Relaxed structures from a DFT study of these cases:
- C on O's site with added H near the interface of amorphous HfO2 on amorphous InGaZnO4
- C on O's site near the interface of amorphous HfO2 on amorphous InGaZnO4

They can include metastable forms and reference structures, such as a clean host or a free molecule. Learned potentials proposed many of the starting structures, and made any amorphous part.

A periodic cell (CGa20Hf40In20O159Zn20, charge +3, net moment 1 μB), relaxed in r2SCAN:
260
Lattice="11 0 0 0 11 0 0 0 26.3517" pbc="T T T"
O 7.878 0.988 0.028
O 6.1 8.338 0.222
O 5.279 0.008 0.414
O 4.478 5.671 0.413
O 3.467 8.234 0.719
In 9.482 2.346 0.839
Ga 1.103 4.391 0.797
O 0.019 7.227 0.753
Zn 5.306 1.967 1.061
C 10.803 6.106 1.079
O 7.738 9.781 1.634
O 0.842 9.939 1.638
O 0.802 2.663 1.723
O 7.332 5.512 1.836
Zn 7.03 7.535 1.781
In 9.785 9.34 1.764
In 1.904 0.869 1.853
In 4.799 9.581 1.865
Zn 7.394 0.649 2.095
In 3.646 6.544 2.108
O 2.058 5.117 2.21
O 3.708 2.012 2.257
O 6.735 2.542 2.251
Ga 9.183 5.628 2.531
O 8.848 7.534 2.513
O 9.424 3.761 2.602
O 9.257 1.091 2.788
Zn 6.215 4.275 2.926
O 5.283 7.752 2.898
O 3.103 10.382 2.947
Zn 3.149 3.652 2.981
O 1.945 7.543 3.047
O 5.864 10.92 3.235
Ga 1.549 9.276 3.467
O 4.534 4.952 3.595
In 0.197 3.072 3.688
Zn 8.222 2.587 3.831
Zn 4.204 0.869 3.863
O 10.489 9.341 3.863
Ga 1.367 5.978 3.952
O 10.518 5.969 3.976
O 1.074 1.032 4.083
O 1.776 4.109 4.514
O 7.729 6.028 4.611
In 9.227 7.667 4.645
In 10.091 0.297 4.656
In 5.874 7.183 4.79
Ga 6.723 10.386 4.776
O 6.793 3.299 4.974
O 7.314 8.706 5.004
O 9.973 2.628 5.278
O 2.699 6.366 5.278
O 1.959 9.382 5.33
O 8.057 0.561 5.362
O 3.666 2.157 5.361
In 3.6 4.481 5.688
O 5.325 0.051 5.793
Ga 7.238 4.815 5.904
In 1.938 0.656 6.045
Zn 5.493 2.094 5.984
O 5.535 5.612 6.231
Ga 2.774 7.94 6.176
O 4.628 8.288 6.459
O 10.947 10.799 6.53
O 9.858 7.624 6.626
Ga 10.592 3.165 6.944
Zn 0.302 8.887 6.975
Ga 7.925 1.022 7.171
Ga 4.733 10.041 7.205
O 8.263 4.898 7.43
O 0.022 4.867 7.457
O 0.986 2.013 7.555
O 6.497 2.127 7.617
O 3.017 10.615 7.588
O 3.169 4.456 7.704
Ga 9.662 6.145 7.67
Zn 5.457 6.922 7.718
O 1.792 7.624 7.692
O 9.23 2.246 7.868
Zn 1.702 5.701 8.139
O 8.569 10.648 8.182
In 10.482 0.522 8.573
O 7.136 7.263 8.614
O 5.805 10.38 8.603
O 0.491 9.619 8.915
In 7.722 3.463 8.956
Zn 2.06 2.347 9.098
In 7.514 9.192 9.179
Ga 2.332 9.954 9.221
Zn 5.489 1.25 9.323
O 4.469 6.42 9.262
Ga 4.151 4.504 9.356
O 10.177 6.715 9.4
O 3.975 2.613 9.51
O 6.062 4.473 10.022
O 3.625 8.892 9.963
Ga 10.821 8.382 10.139
O 2.094 0.465 10.196
O 2.365 5.405 10.157
O 7.106 1.907 10.256
O 10.067 1.069 10.527
In 6.309 6.609 10.527
Ga 3.108 7.14 10.542
O 8.894 3.992 10.641
O 9.19 9.107 10.632
Ga 9.584 5.692 10.834
O 1.389 2.743 10.915
O 6.426 8.799 11
O 5.003 0.54 11.146
O 1.362 7.938 11.07
Ga 4.821 9.742 11.169
In 8.253 0.586 11.344
In 3.398 1.794 11.499
Zn 0.665 0.623 11.581
O 8.135 6.473 11.633
Zn 6.768 3.336 11.695
Ga 1.71 4.38 11.661
O 10.959 5.138 11.916
O 4.539 6.749 11.871
O 3.563 3.893 12.047
In 9.813 3.175 12.42
In 8.562 8.459 12.581
O 0.26 9.958 12.569
O 4.163 9.342 12.828
O 7.903 2.137 12.879
Ga 4.482 5.205 12.851
Ga 1.038 8.329 12.962
O 8.059 10.501 13.066
O 10.796 1.576 13.239
O 6.218 4.538 13.152
O 2.66 1.004 13.285
O 10.373 7.458 13.326
O 1.986 6.692 13.426
Zn 5.488 8.187 13.495
O 1.263 3.933 13.575
Zn 7.778 5.798 13.713
O 7.203 7.623 13.87
O 9.378 4.57 14.001
Zn 10.286 10.734 13.979
Hf 0.214 5.701 14.102
Zn 3.237 10.319 14.161
Hf 1.456 2.13 14.436
Hf 7.461 0.979 14.635
O 4.25 5.498 14.678
O 1.833 8.852 14.738
O 5.692 2.265 15.037
Hf 2.979 7.111 15.235
O 4.709 8.181 15.328
Hf 5.689 4.245 15.354
O 9.011 10.909 15.434
O 0.702 0.326 15.552
O 7.343 5.248 15.745
O 6.101 10.833 15.688
O 8.47 2.376 15.753
O 2.909 2.617 15.816
O 1.644 5.636 15.814
O 0.144 2.821 15.927
O 10.2 6.027 15.9
O 3.373 10.713 16.069
Hf 9.195 4.28 16.207
Hf 4.531 1.274 16.465
Hf 10.054 1.188 16.619
Hf 5.851 9.061 16.714
Hf 1.337 9.727 16.704
O 7.552 8.115 16.902
O 2.427 7.84 17.108
O 10.819 8.281 17.14
O 5.359 4.256 17.283
Hf 1.766 3.357 17.432
Hf 0.601 6.417 17.411
O 10.872 4.347 17.666
O 5.126 7.4 17.895
O 10.468 10.616 17.887
O 5.856 1.446 17.986
O 8.314 4.639 18.018
Hf 6.797 6.132 18.073
Hf 9.061 8.809 18.119
O 3.485 2.278 18.223
O 9.384 2.039 18.357
O 2.257 10.221 18.375
O 2.115 5.147 18.52
O 5.138 9.909 18.506
O 1.061 1.929 18.584
O 7.985 10.452 18.6
Hf 5.247 3.188 19.05
Hf 3.639 8.466 18.967
O 8.126 7.228 19.159
Hf 9.796 3.894 19.343
O 10.585 6.147 19.32
Hf 2.571 0.868 19.61
O 5.883 5.255 19.63
O 1.754 7.746 19.612
Hf 6.319 0.246 19.713
Hf 9.646 0.475 19.681
O 10.012 8.891 20.044
O 6.878 2.458 20.082
O 4.561 1.274 20.332
Hf 1.365 5.75 20.313
O 3.004 9.923 20.609
O 0.456 0.17 20.67
O 4.162 3.812 20.684
O 0.478 3.999 20.672
O 8.734 4.916 20.737
O 4.325 7.586 20.673
O 9.602 2.285 20.861
Hf 9.241 6.977 20.918
Hf 0.967 9.081 20.896
O 8.127 0.102 20.994
O 2.28 1.99 21.332
Hf 4.699 5.636 21.406
O 5.885 10.032 21.442
Hf 7.548 3.517 21.641
O 0.259 7.116 21.678
Hf 0.393 2.274 21.847
O 7.665 8.013 21.783
O 2.602 5.869 21.902
Hf 4.133 2.333 22.232
O 6.538 5.233 22.199
Hf 4.141 9.291 22.268
Hf 7.647 9.93 22.539
O 2.132 8.679 22.575
O 6.197 2.353 22.811
O 4.03 0.251 22.881
O 9.049 6.284 22.97
O 9.767 9.247 23.046
O 4.251 4.297 23.123
O 5.158 7.628 23.249
O 8.602 3.272 23.333
Hf 7.086 6.755 23.442
Hf 1.665 6.901 23.356
O 0.693 0.908 23.456
O 0.383 3.468 23.498
O 8.645 0.475 23.813
O 3.225 2.209 24.188
O 7.602 8.605 24.329
O 6.28 0.019 24.38
Hf 9.709 4.608 24.435
O 0.106 6.225 24.437
Hf 10.397 10.739 24.413
Hf 7.334 2.007 24.558
Hf 9.748 7.807 24.562
O 3.049 6.337 24.673
O 3.822 9.371 24.722
O 0.601 8.878 24.787
Hf 4.244 0.417 24.874
O 5.936 5.756 24.877
Hf 1.247 2.286 24.984
Hf 4.168 4.293 25.094
O 8.599 6.225 25.345
Hf 4.607 7.418 25.381
O 5.447 2.645 25.556
O 8.244 3.54 25.758
O 10.771 1.102 25.907
O 9.365 9.431 25.932
Hf 7.262 9.977 25.936
O 10.792 3.727 25.952
O 2.395 3.77 25.978
O 2.445 0.509 26.092
In 1.989 9.378 26.192
Zn 7.169 5.125 26.31

A periodic cell (CGa20Hf40In20O159Zn20, charge +1, net moment 1 μB), relaxed in r2SCAN:
260
Lattice="11 0 0 0 11 0 0 0 26.3517" pbc="T T T"
O 7.869 0.998 0.017
In 1.837 9.315 -0.002
O 6.066 8.37 0.167
O 5.272 0.042 0.387
O 4.462 5.699 0.356
O 3.464 8.249 0.623
Ga 1.095 4.545 0.793
O 10.992 7.3 0.763
In 9.516 2.34 0.894
Zn 5.256 2.008 1.03
C 10.792 6.097 1.012
O 7.704 9.759 1.611
O 0.736 10.012 1.643
O 7.217 5.542 1.687
Zn 6.974 7.57 1.75
In 9.761 9.226 1.77
In 4.797 9.596 1.826
In 1.794 0.958 1.871
O 0.717 2.821 1.861
Zn 7.354 0.625 2.099
Ga 9.102 5.638 2.081
In 3.681 6.599 2.066
O 3.646 2.061 2.194
O 6.649 2.49 2.289
O 2.149 5.188 2.265
O 8.775 7.47 2.516
O 9.22 3.818 2.593
O 9.218 1.096 2.711
O 3.119 10.385 2.802
Zn 6.271 4.278 2.905
O 5.284 7.782 2.867
Zn 3.174 3.687 3.024
O 1.989 7.707 3.029
O 5.832 10.873 3.333
Ga 1.521 9.45 3.531
O 4.631 4.997 3.599
Zn 4.157 0.857 3.734
In 0.045 3.669 3.716
Zn 8.168 2.497 3.847
Ga 1.529 6.136 3.936
O 10.427 9.26 3.867
O 1.161 0.556 3.987
O 10.702 5.848 3.964
In 10.139 0.319 4.558
O 1.916 4.098 4.568
O 7.704 5.949 4.609
In 9.237 7.521 4.599
In 5.87 7.127 4.754
Ga 6.812 10.334 4.795
O 7.343 8.63 4.959
O 6.791 3.221 5.05
O 8.138 0.603 5.237
O 10.167 2.574 5.205
O 2.88 6.453 5.234
O 3.643 1.779 5.363
O 1.968 9.328 5.413
In 3.679 4.543 5.713
Ga 7.229 4.768 5.926
In 1.951 0.556 6.049
Zn 5.406 2.082 6.033
O 5.845 0.037 6.215
O 5.563 5.62 6.282
Ga 2.856 7.951 6.263
O 4.691 8.334 6.544
O 10.924 10.758 6.486
O 9.915 7.533 6.572
Ga 10.632 3.065 6.932
Zn 0.327 8.844 6.886
Ga 7.754 0.966 7.063
O 8.267 4.895 7.449
Ga 4.823 10.039 7.368
O 0.043 4.776 7.464
O 0.984 1.918 7.604
Ga 9.71 6.082 7.643
O 3.077 10.585 7.633
O 6.441 2.174 7.684
O 3.189 4.425 7.72
Zn 5.501 6.928 7.745
O 1.804 7.548 7.711
O 9.175 2.184 7.756
O 8.448 10.607 8.091
Zn 1.705 5.639 8.154
In 10.38 0.446 8.47
O 7.152 7.263 8.677
In 7.761 3.424 8.934
O 0.505 9.595 8.88
O 5.693 10.324 8.939
Zn 2.044 2.269 9.144
In 7.524 9.187 9.247
Ga 2.335 9.94 9.235
O 4.481 6.403 9.28
Zn 5.493 1.297 9.398
Ga 4.167 4.487 9.36
O 10.204 6.675 9.377
O 3.952 2.607 9.573
O 3.612 8.862 9.993
O 6.068 4.452 10.058
Ga 10.845 8.345 10.09
O 2.381 5.374 10.191
O 2.155 0.428 10.261
O 7.137 1.92 10.28
O 10.058 0.992 10.448
O 8.934 3.966 10.63
In 6.314 6.579 10.552
Ga 3.113 7.121 10.554
O 9.224 9.065 10.627
Ga 9.596 5.677 10.815
O 1.366 2.709 10.963
O 1.35 7.912 11.076
O 6.46 8.762 11.1
Ga 4.865 9.783 11.098
O 5.073 0.59 11.282
In 8.268 0.602 11.356
Zn 0.64 0.625 11.539
In 3.409 1.775 11.556
Zn 6.761 3.337 11.696
Ga 1.704 4.358 11.681
O 8.154 6.438 11.651
O 10.961 5.154 11.931
O 4.541 6.727 11.899
O 3.533 3.864 12.135
In 9.815 3.207 12.449
In 8.549 8.445 12.565
O 0.285 9.983 12.585
O 4.157 9.355 12.767
O 7.904 2.152 12.899
Ga 4.477 5.187 12.874
Ga 1.035 8.344 12.952
O 8.129 10.51 13.082
O 10.773 1.576 13.231
O 6.221 4.535 13.178
O 2.673 1.012 13.347
O 1.985 6.702 13.438
O 10.373 7.48 13.351
Zn 5.478 8.184 13.415
O 1.22 3.935 13.602
Zn 7.775 5.812 13.722
O 7.191 7.632 13.873
Zn 10.231 10.736 13.95
O 9.37 4.591 14.026
Hf 0.211 5.725 14.115
Zn 3.272 10.304 14.139
Hf 1.431 2.122 14.442
Hf 7.455 1.004 14.642
O 4.25 5.499 14.704
O 1.838 8.864 14.738
O 5.682 2.282 15.049
Hf 2.986 7.125 15.229
O 4.708 8.202 15.281
Hf 5.699 4.261 15.368
O 8.994 10.926 15.454
O 0.686 0.347 15.561
O 6.09 10.853 15.677
O 8.45 2.398 15.765
O 2.884 2.621 15.828
O 7.342 5.277 15.773
O 1.643 5.655 15.825
O 0.12 2.837 15.94
O 10.2 6.05 15.918
O 3.376 10.714 16.059
Hf 9.204 4.298 16.222
Hf 4.515 1.289 16.466
Hf 10.04 1.201 16.626
Hf 5.847 9.07 16.678
Hf 1.346 9.75 16.683
O 7.564 8.165 16.876
O 2.441 7.862 17.101
O 10.828 8.308 17.137
O 5.355 4.265 17.294
Hf 1.76 3.377 17.438
Hf 0.61 6.445 17.424
O 10.877 4.371 17.672
O 5.132 7.412 17.857
O 10.463 10.639 17.894
O 5.843 1.462 17.984
O 8.318 4.65 18.027
Hf 6.792 6.138 18.073
Hf 9.06 8.839 18.104
O 3.478 2.299 18.228
O 9.381 2.061 18.363
O 2.252 10.257 18.359
O 2.12 5.166 18.526
O 5.146 9.919 18.484
O 1.055 1.96 18.602
O 7.987 10.481 18.601
Hf 3.639 8.486 18.939
Hf 5.238 3.208 19.066
O 8.129 7.249 19.133
O 10.587 6.164 19.32
Hf 9.805 3.914 19.352
Hf 2.569 0.89 19.619
O 5.877 5.283 19.626
O 1.742 7.764 19.578
Hf 6.315 0.262 19.707
Hf 9.646 0.496 19.685
O 10.006 8.919 20.035
O 6.879 2.472 20.075
O 4.562 1.297 20.328
Hf 1.375 5.775 20.322
O 4.308 7.595 20.623
O 3.01 9.94 20.58
O 0.462 0.188 20.663
O 4.166 3.838 20.699
O 0.482 4.027 20.678
O 8.732 4.93 20.73
O 9.607 2.308 20.866
Hf 9.244 6.997 20.905
Hf 0.97 9.103 20.868
O 8.125 0.131 20.993
O 2.282 2.013 21.338
Hf 4.695 5.676 21.436
O 5.886 10.047 21.433
Hf 7.561 3.511 21.646
O 0.26 7.146 21.66
O 7.666 8.037 21.751
Hf 0.4 2.297 21.859
O 2.595 5.92 21.911
O 6.548 5.218 22.183
Hf 4.138 2.351 22.255
Hf 4.141 9.295 22.251
O 2.116 8.72 22.542
Hf 7.654 9.944 22.535
O 4.007 0.273 22.849
O 6.2 2.373 22.805
O 9.056 6.314 22.933
O 4.224 4.308 23.123
O 5.131 7.543 23.125
O 9.757 9.251 23.053
O 8.615 3.269 23.341
Hf 7.1 6.756 23.406
Hf 1.636 6.959 23.369
O 0.67 0.929 23.456
O 0.412 3.49 23.492
O 8.642 0.471 23.822
O 3.247 2.21 24.23
O 7.553 8.62 24.296
O 6.259 0.068 24.373
O 0.085 6.228 24.43
Hf 10.396 10.741 24.428
Hf 9.716 4.589 24.463
Hf 7.326 2.026 24.583
O 3.016 6.352 24.65
Hf 9.729 7.804 24.57
O 3.904 9.335 24.568
O 5.906 5.786 24.808
O 0.611 8.863 24.765
Hf 4.187 0.336 24.86
Hf 1.24 2.296 25.003
Hf 4.128 4.311 25.102
O 8.55 6.221 25.286
Hf 4.602 7.43 25.312
O 5.51 2.799 25.583
O 8.261 3.547 25.77
O 10.799 1.084 25.936
O 10.792 3.668 25.925
O 9.344 9.435 25.906
Hf 7.253 10.005 25.913
O 2.37 3.778 26.016
O 2.419 0.437 26.078
Zn 7.056 5.058 26.207

A periodic cell (CGa20Hf40In20O159Zn20, charge +4), relaxed in r2SCAN:
260
Lattice="11 0 0 0 11 0 0 0 26.3517" pbc="T T T"
O 7.818 0.911 0.071
O 6.004 8.315 0.107
O 5.282 10.966 0.431
O 4.325 5.579 0.495
C 9.904 7.268 0.597
O 3.365 8.05 0.808
In 9.503 2.384 0.89
Ga 1.185 4.196 0.853
Zn 5.255 1.947 1.003
O 0.12 7.301 0.996
O 9.017 7.028 1.535
Zn 6.975 7.424 1.535
O 7.688 9.535 1.639
O 0.834 10.038 1.635
In 9.752 9.936 1.719
In 1.886 0.927 1.781
In 4.815 9.412 1.771
O 7.062 5.38 1.864
Zn 7.265 0.506 2.022
O 0.757 2.708 1.985
O 3.681 2.018 2.2
O 1.66 5.299 2.215
In 3.614 6.389 2.316
O 6.652 2.354 2.363
O 9.29 0.891 2.56
Ga 0.625 6.763 2.721
O 3.228 10.363 2.741
O 9.251 3.69 2.768
Ga 8.656 5.432 2.838
O 5.394 7.63 2.783
Zn 6.019 4.053 2.965
O 1.946 7.815 3.2
O 5.901 10.724 3.336
Ga 1.685 9.605 3.55
Zn 3.118 3.193 3.556
O 4.377 4.734 3.59
Zn 4.293 0.726 3.677
O 10.319 6.009 3.749
In 0.189 3.813 3.769
O 10.22 9.285 3.77
Zn 8.12 2.401 3.873
O 1.219 0.515 3.964
O 7.812 6.068 4.469
In 10.215 0.393 4.601
O 1.936 3.975 4.829
In 5.763 7.34 4.802
In 9.208 7.763 4.785
Ga 6.872 10.421 4.843
O 3.662 6.891 4.906
O 6.754 3.385 4.95
O 7.342 8.695 5.042
O 8.181 0.742 5.181
O 3.734 1.765 5.214
O 10.29 2.595 5.184
O 2.172 9.506 5.396
In 3.622 4.967 5.672
Ga 7.289 4.869 5.879
Zn 5.404 2.197 6.039
In 2.034 0.62 6.074
Ga 3.035 8.078 6.14
O 5.934 0.161 6.249
O 5.718 5.758 6.258
O 0.003 10.725 6.461
O 9.972 7.585 6.651
O 4.82 8.504 6.674
Ga 10.705 3.081 6.934
Zn 0.472 8.826 6.937
Ga 7.765 1.046 7.09
O 8.361 4.933 7.362
O 1.88 7.443 7.389
O 0.105 4.791 7.468
Ga 4.912 10.185 7.459
O 1.047 1.92 7.592
O 6.493 2.332 7.622
O 3.327 4.551 7.637
O 9.231 2.211 7.738
Ga 9.788 6.104 7.693
O 3.167 10.741 7.687
Zn 5.606 7.02 7.784
O 8.493 10.605 7.968
Zn 1.755 5.64 8.2
In 10.416 0.423 8.436
O 7.267 7.306 8.697
In 7.829 3.503 8.93
O 0.633 9.575 8.857
O 5.818 10.481 8.988
Zn 2.039 2.296 9.189
Ga 4.239 4.562 9.342
O 4.556 6.473 9.286
In 7.602 9.247 9.26
Ga 2.423 10.044 9.282
O 10.322 6.7 9.394
Zn 5.512 1.426 9.465
O 3.961 2.7 9.555
O 6.137 4.508 10.034
O 3.701 8.939 9.975
O 2.431 5.444 10.146
Ga 10.928 8.391 10.132
O 7.209 1.974 10.24
O 2.17 0.504 10.3
O 10.119 0.953 10.394
O 9.012 4.015 10.612
In 6.377 6.641 10.581
Ga 3.196 7.19 10.579
O 9.293 9.086 10.607
Ga 9.647 5.731 10.836
O 1.375 2.794 10.961
O 1.444 7.965 11.097
O 6.514 8.825 11.081
Ga 4.939 9.87 11.132
O 5.078 0.691 11.308
In 8.342 0.694 11.373
Zn 0.656 0.626 11.579
In 3.41 1.865 11.601
Zn 6.822 3.4 11.701
Ga 1.728 4.439 11.68
O 8.205 6.49 11.657
O 0.009 5.223 11.948
O 4.588 6.778 11.904
O 3.537 3.951 12.131
In 9.876 3.27 12.486
In 8.61 8.493 12.576
O 0.266 9.963 12.579
O 4.218 9.414 12.776
O 7.941 2.209 12.887
Ga 4.509 5.245 12.898
Ga 1.069 8.349 12.989
O 8.12 10.55 13.046
O 10.771 1.57 13.2
O 6.247 4.581 13.176
O 2.642 1.025 13.337
O 10.405 7.495 13.377
O 2.022 6.692 13.452
Zn 5.523 8.251 13.461
O 1.186 3.926 13.613
Zn 7.797 5.86 13.78
O 7.237 7.683 13.875
O 9.384 4.628 14.043
Zn 10.253 10.742 13.973
Zn 3.284 10.327 14.142
Hf 0.232 5.741 14.156
Hf 1.416 2.122 14.472
Hf 7.44 1.007 14.632
O 4.274 5.504 14.727
O 1.862 8.863 14.742
O 5.667 2.272 15.032
Hf 3.011 7.121 15.255
O 4.726 8.211 15.297
Hf 5.717 4.25 15.376
O 8.969 10.921 15.439
O 0.654 0.332 15.556
O 6.093 10.845 15.686
O 8.426 2.397 15.77
O 2.865 2.615 15.845
O 7.351 5.279 15.797
O 1.653 5.664 15.849
O 0.092 2.814 15.964
O 10.207 6.042 15.954
O 3.354 10.729 16.054
Hf 9.209 4.288 16.245
Hf 4.512 1.28 16.468
Hf 10.001 1.181 16.636
Hf 5.873 9.057 16.701
Hf 1.338 9.745 16.689
O 7.57 8.109 16.917
O 2.447 7.862 17.121
O 10.836 8.292 17.17
O 5.359 4.227 17.296
Hf 1.756 3.356 17.472
Hf 0.616 6.431 17.456
O 10.88 4.354 17.699
O 5.126 7.384 17.865
O 10.456 10.625 17.905
O 5.842 1.431 17.996
O 8.319 4.628 18.054
Hf 6.795 6.125 18.093
Hf 9.065 8.796 18.143
O 3.471 2.262 18.243
O 9.37 2.042 18.386
O 2.255 10.251 18.354
O 5.135 9.884 18.49
O 2.12 5.136 18.564
O 7.984 10.444 18.607
O 1.043 1.971 18.671
Hf 3.619 8.454 18.924
Hf 5.244 3.169 19.06
O 8.112 7.221 19.186
Hf 9.799 3.896 19.372
O 10.571 6.122 19.361
Hf 2.544 0.858 19.632
O 5.862 5.238 19.646
O 1.723 7.729 19.6
Hf 6.316 0.22 19.702
Hf 9.645 0.471 19.697
O 6.859 2.425 20.113
O 9.999 8.878 20.072
O 4.542 1.225 20.349
Hf 1.364 5.748 20.351
O 4.31 7.55 20.647
O 2.987 9.872 20.57
O 0.458 0.16 20.675
O 4.162 3.761 20.705
O 0.462 4.01 20.769
O 8.71 4.894 20.765
O 9.591 2.277 20.902
Hf 0.953 9.067 20.906
O 8.126 0.077 21.007
Hf 9.222 6.953 20.956
O 2.27 1.965 21.393
Hf 4.677 5.583 21.425
O 5.889 9.983 21.406
Hf 7.558 3.475 21.67
O 0.249 7.107 21.703
O 7.631 7.966 21.826
Hf 0.38 2.28 21.886
O 2.594 5.884 21.937
Hf 4.161 2.245 22.23
O 6.509 5.172 22.241
Hf 4.153 9.162 22.158
Hf 7.643 9.884 22.523
O 2.126 8.665 22.581
O 6.202 2.29 22.839
O 4.002 0.098 22.868
O 9.043 6.277 22.991
O 4.204 4.209 23.126
O 9.763 9.267 23.053
O 5.111 7.569 23.28
O 0.731 0.816 23.43
O 8.575 3.259 23.394
Hf 1.595 6.914 23.389
Hf 7.05 6.676 23.497
O 0.35 3.372 23.656
O 8.614 0.471 23.82
O 3.347 2.075 24.223
O 7.636 8.559 24.362
Hf 10.356 10.691 24.378
O 6.24 10.94 24.367
Hf 9.697 4.583 24.528
O 0.041 6.2 24.482
Hf 7.329 1.969 24.576
O 2.95 6.204 24.676
Hf 9.668 7.745 24.661
Hf 4.205 0.19 24.845
O 0.553 8.803 24.815
Hf 1.379 2.08 24.916
O 5.793 5.678 24.92
O 3.696 9.236 24.856
Hf 4.132 4.228 25.093
O 8.339 6.071 25.219
Hf 4.465 7.287 25.438
O 5.546 2.784 25.633
O 8.256 3.428 25.822
O 10.796 1.227 25.915
O 9.356 9.649 25.927
Hf 7.236 9.94 25.894
O 2.367 3.574 26.005
O 2.404 0.425 26.059
O 10.59 4.16 26.349
Zn 7.035 4.92 26.297
In 1.905 9.246 26.286
